DFT results

* gaseous Mo(PMe3)2, name: bis(trimethylphosphine)molybdenum: ωB97M-V//ωB97X-D3(BJ) (remark: the singlet is spin-contaminated, so the true gap may differ much) singlet–quintet electronic energy gap, E(singlet) − E(quintet) 0.83 eV